tetragonal Zr4FeAg (space group P4/mcc) by r2SCAN+SOC -> m_orb(Fe) for M ∥ c 0.018 Bohr magnetons, orbital magnetic moment of iron with spins along the a axis 0.020 Bohr magnetons
tetragonal CrMnPd4Ga2 (space group P4/mmm) by r2SCAN+SOC -> m_orb(Cr) for M ∥ c -0.001 Bohr magnetons, m_orb(Mn) for M ∥ c 0.015 Bohr magnetons, orbital magnetic moment of chromium with spins along the a axis -0.004 Bohr magnetons, orbital magnetic moment of manganese with spins along the a axis 0.013 Bohr magnetons
tetragonal Fe2NbGa (space group P4/mmm) by r2SCAN+SOC -> m_orb(Fe) for M ∥ c 0.048 Bohr magnetons
tetragonal TiCrAg (space group P4/nmm) by r2SCAN+SOC -> m_orb(Cr) for M ∥ c -0.012 Bohr magnetons, orbital magnetic moment of chromium with spins along the a axis -0.012 Bohr magnetons
rhombohedral NH4MnAs3S6 (space group R3) by r2SCAN+SOC -> Mn orbital moment for magnetization along [1 0.44 0.23] 0.005 Bohr magnetons, Mn orbital moment for magnetization along [0.08 1 0.01] 0.005 Bohr magnetons
hexagonal Ti6CrSn2 (space group P-62m) by r2SCAN+SOC -> Cr orbital moment for magnetization along [210] -0.013 Bohr magnetons, Cr orbital magnetic moment (spin quantization axis along b) -0.013 Bohr magnetons
tetragonal MgFeIr2 (space group P4/mmm) by r2SCAN+SOC -> m_orb(Fe) for M ∥ c 0.106 Bohr magnetons, m_orb(Ir) for M ∥ c 0.079 Bohr magnetons, Fe orbital moment for magnetization along [110] 0.094 Bohr magnetons, Ir orbital moment for magnetization along [110] 0.067 Bohr magnetons
VRh2Zn (space group Pmmm) by r2SCAN+SOC -> m_orb(V) for M ∥ c 0.016 Bohr magnetons, orbital magnetic moment of vanadium with spins along the a axis 0.002 Bohr magnetons
Fe3Te4 (space group R-3) by r2SCAN+SOC -> m_orb(Fe) for M ∥ c 0.076 Bohr magnetons
VNi3Rh (space group Cm) by r2SCAN+SOC -> V orbital moment for magnetization along [0.28 0 1] -0.009 Bohr magnetons, Rh orbital moment for magnetization along [0.28 0 1] 0.018 Bohr magnetons, V orbital magnetic moment (spin quantization axis along b) -0.009 Bohr magnetons, Rh orbital magnetic moment (spin quantization axis along b) 0.018 Bohr magnetons
monoclinic CrHI4 (space group C2/c) by r2SCAN+SOC -> Cr orbital moment for magnetization along [0.82 0 1] 0.070 Bohr magnetons
orthorhombic VCr3 (space group Cmcm) by r2SCAN+SOC -> m_orb(V) for M ∥ c -0.020 Bohr magnetons
tetragonal ordered Zr0.2Ti0.8Fe (space group P4/mmm) by r2SCAN+SOC -> m_orb(Zr) for M ∥ c -0.026 Bohr magnetons, orbital magnetic moment of zirconium with spins along the a axis -0.019 Bohr magnetons
orthorhombic Ni5PtZn2 (space group Cmmm) by r2SCAN+SOC -> orbital magnetic moment of platinum with spins along the a axis 0.057 Bohr magnetons, m_orb(Pt) for M ∥ c 0.046 Bohr magnetons
Sc2MnIr3 (space group P63/mmc) by r2SCAN+SOC -> Sc orbital moment for magnetization along [120] -0.008 Bohr magnetons, Ir orbital moment for magnetization along [120] -0.015 Bohr magnetons, m_orb(Mn) for M ∥ c 0.014 Bohr magnetons, m_orb(Ir) for M ∥ c -0.010 Bohr magnetons
orthorhombic NbCrNi6 (space group Pmm2) by r2SCAN+SOC -> Cr orbital magnetic moment (spin quantization axis along b) 0.012 Bohr magnetons, m_orb(Cr) for M ∥ c 0.002 Bohr magnetons
NiMnTe4 (space group P2/m) by r2SCAN+SOC -> Ni orbital moment for magnetization along [1 0 0.21] 0.008 Bohr magnetons, Mn orbital moment for magnetization along [1 0 0.21] 0.062 Bohr magnetons, Ni orbital moment for magnetization along [−0.30 0 1] 0.006 Bohr magnetons, Mn orbital moment for magnetization along [−0.30 0 1] 0.051 Bohr magnetons
tetragonal FePd2Pt (space group P4/mmm) by r2SCAN+SOC -> m_orb(Fe) for M ∥ c 0.083 Bohr magnetons, m_orb(Pd) for M ∥ c 0.028 Bohr magnetons, m_orb(Pt) for M ∥ c 0.113 Bohr magnetons, orbital magnetic moment of iron with spins along the a axis 0.069 Bohr magnetons, orbital magnetic moment of palladium with spins along the a axis 0.017 Bohr magnetons, orbital magnetic moment of platinum with spins along the a axis 0.131 Bohr magnetons
tetragonal La2CoRuGe2 (space group P-4m2) by r2SCAN+SOC -> La orbital magnetic moment (spin quantization axis along b) -0.004 Bohr magnetons, Co orbital magnetic moment (spin quantization axis along b) 0.023 Bohr magnetons, m_orb(La) for M ∥ c 0.000 Bohr magnetons, m_orb(Co) for M ∥ c 0.023 Bohr magnetons
trigonal K3Fe(PO4)2 (space group P-3m1) by r2SCAN+SOC -> orbital magnetic moment of iron with spins along the a axis 0.014 Bohr magnetons, Fe orbital moment for magnetization along [−0.32 −0.65 1] 0.015 Bohr magnetons
monoclinic VFe4Ge (space group C2/m) by r2SCAN+SOC -> V orbital moment for magnetization along [103] -0.025 Bohr magnetons
Zr2MnFe3 (space group P63/mmc) by r2SCAN+SOC -> m_orb(Zr) for M ∥ c -0.019 Bohr magnetons, m_orb(Mn) for M ∥ c -0.005 Bohr magnetons, m_orb(Fe) for M ∥ c 0.045 Bohr magnetons, orbital magnetic moment of zirconium with spins along the a axis -0.023 Bohr magnetons, orbital magnetic moment of manganese with spins along the a axis 0.001 Bohr magnetons, orbital magnetic moment of iron with spins along the a axis 0.043 Bohr magnetons
orthorhombic Cr5MnCo6 (space group Cmmm) by r2SCAN+SOC -> orbital magnetic moment of manganese with spins along the a axis 0.013 Bohr magnetons, m_orb(Mn) for M ∥ c 0.013 Bohr magnetons
NbFePd4 (space group Pmmm) by r2SCAN+SOC -> m_orb(Fe) for M ∥ c 0.071 Bohr magnetons, Fe orbital magnetic moment (spin quantization axis along b) 0.065 Bohr magnetons
orthorhombic Ni6Pt5Cu (space group Immm) by r2SCAN+SOC -> Cu orbital magnetic moment (spin quantization axis along b) -0.009 Bohr magnetons
tetragonal VFeNi6 (space group P4/mmm) by r2SCAN+SOC -> m_orb(Fe) for M ∥ c 0.057 Bohr magnetons, orbital magnetic moment of iron with spins along the a axis 0.055 Bohr magnetons
tetragonal MnRhAs (space group P4/nmm) by r2SCAN+SOC -> m_orb(Mn) for M ∥ c 0.024 Bohr magnetons, orbital magnetic moment of manganese with spins along the a axis 0.015 Bohr magnetons, orbital magnetic moment of rhodium with spins along the a axis 0.018 Bohr magnetons
tetragonal Sc2CoCu2 (space group I4/mmm) by r2SCAN+SOC -> m_orb(Sc) for M ∥ c -0.006 Bohr magnetons
orthorhombic FeBrCl2 (space group Imma) by r2SCAN+SOC -> Fe orbital magnetic moment (spin quantization axis along b) 0.072 Bohr magnetons, Br orbital magnetic moment (spin quantization axis along b) 0.026 Bohr magnetons, Cl orbital magnetic moment (spin quantization axis along b) 0.004 Bohr magnetons, Fe orbital moment for magnetization along [1 0 0.03] 0.059 Bohr magnetons, Br orbital moment for magnetization along [1 0 0.03] 0.025 Bohr magnetons
tetragonal BaLaCo4P4 (space group P4/mmm) by r2SCAN+SOC -> m_orb(La) for M ∥ c -0.021 Bohr magnetons, m_orb(Co) for M ∥ c 0.011 Bohr magnetons, orbital magnetic moment of cobalt with spins along the a axis 0.017 Bohr magnetons
monoclinic TlMnVCl6 (space group C2) by r2SCAN+SOC -> Mn orbital magnetic moment (spin quantization axis along b) 0.004 Bohr magnetons, Mn orbital moment for magnetization along [−0.16 0 1] 0.005 Bohr magnetons, V orbital moment for magnetization along [−0.16 0 1] -0.036 Bohr magnetons
orthorhombic Hf2Co2Al (space group Immm) by r2SCAN+SOC -> m_orb(Co) for M ∥ c 0.025 Bohr magnetons